Compound, Space group, Method, Result
MgNi2O4, #8, r2SCAN+U, m_e* (7° from [101]) 1.0 m_0; m_e* (13° from [10−1]) 1.1 m_0; electron m* (∥ b) 1.2 m_0
C2H3N3O4SZn, P-1, r2SCAN+rVV10, effective electron mass at 21° to the a direction 7.9 m_0; m_e* (11° from [1−10]) 22 m_0
KCaCd2F8, #47, r²SCAN, electron m* (∥ b) 1.3 m_0; electron effective mass along [100] 3.1 m_0
Rb3LaBi2S6, #12, r2SCAN+rVV10, effective electron mass at 3° to the a direction 0.57 m_0; electron m* (∥ b) 0.64 m_0; effective electron mass at 3° to the ab-plane normal 6.2 m_0
BiCrS3, #11, r2SCAN+rVV10, effective electron mass at 4° to the a direction 0.62 m_0; electron m* (∥ b) 1.1 m_0; effective electron mass at 4° to the ab-plane normal 2.5 m_0
C6H5F3N2OS, #62, r2SCAN+rVV10, electron m* (∥ b) 13 m_0; electron effective mass along [001] 14 m_0
FrRbTe5, #8, r2SCAN+rVV10, m_e* (22° from [101]) 0.093 m_0; m_e* (20° from [10−1]) 3.0 m_0; electron m* (∥ b) 3.7 m_0
Tl2CoF4, #12, r2SCAN+U, electron effective mass along [100] 0.43 m_0; electron effective mass perpendicular to the ab plane 0.68 m_0; electron m* (∥ b) 0.71 m_0
PrCoIrO6, #149, r2SCAN+U, ab-plane effective electron mass 8.1 m_0
Sr2MgSnS5, Cmc21, r²SCAN, electron effective mass along [100] 0.18 m_0; electron effective mass along [001] 0.33 m_0; electron m* (∥ b) 1.1 m_0
RbLiPuO3, P21/m, r²SCAN, electron m* (∥ b) 5.5 m_0; m_e* (12° from [101]) 48 m_0
SrHI2, #12, r2SCAN+rVV10, electron effective mass at 10° from the c axis 0.53 m_0; electron m* (∥ b) 0.73 m_0; effective mass of conduction electrons along a direction inclined 10° to the reciprocal lattice vector a* 1.2 m_0
Mn2Al4Si5O18, Cccm, r2SCAN+U, electron m* (∥ b) 0.56 m_0; electron effective mass along [100] 0.57 m_0; electron effective mass along [001] 0.57 m_0
ErSCl, Pmmn, r2SCAN+rVV10, electron effective mass along [100] 0.46 m_0; electron effective mass along [001] 0.82 m_0; electron m* (∥ b) 1.6 m_0
LiBa3Ru2O9, #63, r²SCAN, electron effective mass along [100] 2.4 m_0; electron effective mass along [001] 25 m_0; electron m* (∥ b) 43 m_0
Ba10(PO4)6S, #147, r²SCAN, ab-plane effective electron mass 2.5 m_0; electron effective mass along [001] 0.83 m_0
K2Cu3Zn(PO4)3F, P21/m, r²SCAN, electron m* (∥ b) 33 m_0
Ba3Ga3TaSi2O14, #150, r²SCAN, ab-plane effective electron mass 1.1 m_0; electron effective mass along [001] 0.41 m_0
Li2MnBr6, #148, r2SCAN+U+rVV10, ab-plane effective electron mass 1.9 m_0; electron effective mass along [001] 1.9 m_0
K3Pr2TbSe6, #12, r2SCAN+rVV10, electron m* (∥ b) 0.47 m_0; electron effective mass along [100] 0.47 m_0; electron effective mass perpendicular to the ab plane 0.72 m_0
Cs2PtBr2Cl4, #139, r2SCAN+rVV10, ab-plane effective electron mass 0.91 m_0; electron effective mass along [001] 0.47 m_0
Rb3Sm2TmTe6, #12, r2SCAN+rVV10, electron effective mass along [100] 0.42 m_0; electron m* (∥ b) 0.43 m_0; electron effective mass perpendicular to the ab plane 0.73 m_0
HgNpCl3, #2, r2SCAN+rVV10, m_e* (24° from [101]) 14 m_0; m_e* (23° from [110]) 29 m_0
C8H12Br4Se, #2, r2SCAN+rVV10, effective electron mass at 13° to the ab-plane normal 0.96 m_0; effective mass of electrons at an angle of 11° to the crystallographic b axis 5.5 m_0; effective mass of conduction electrons along a direction inclined 3° to the reciprocal lattice vector a* 14 m_0